With PBEsol, we obtain for Co₂Nb₅Ta [I4/mmm, tetragonal] a calculated density of 10.08 g cm⁻³, an avg. NN distance r_NN of 2.708 Å, an a-axis lattice constant of 4.521 Å, a lattice parameter c of 12.30 Å and a mean bond length between the Co site and its 8 nearest neighbours of 2.687 Å.

Calculations on GaLiSc₂ [I4/mmm, tetragonal] with r2SCAN yield a calculated density of 3.619 g cm⁻³, an avg. NN distance r_NN of 2.917 Å and an average nearest-neighbor distance around Li (CN = 8) of 2.917 Å.

With r2SCAN, we obtain for PdSr [R-3m, rhombohedral] a calculated density of 4.721 g cm⁻³, an avg. NN distance r_NN of 2.904 Å, an a-axis lattice constant of 4.491 Å, a lattice parameter c of 23.45 Å and a mean bond length between the Pd site and its 3 nearest neighbours of 2.593 Å.

Calculations on CuInAlGa3O8 [R3m] with r2SCAN yield a calculated density of 6.079 g cm⁻³, an avg. NN distance r_NN of 1.960 Å, an a-axis lattice constant of 5.998 Å, a lattice parameter c of 14.27 Å, an average nearest-neighbor distance around Al (CN = 6) of 1.923 Å and an average nearest-neighbor distance around Ga (CN = 6) of 2.000 Å.